Co2AgAl3 [P4/mmm], (110) surface, 6.0 Å film / DFT (PBEsol) / vacuum work function: 4.8 eV
LaPdAuGe2 (lanthanum palladium gold germanide), (100)-oriented film, approximately 9 Å thick, indexed in the unit cell of the ordered structure / DFT-LDA / vacuum work function: 4.3 eV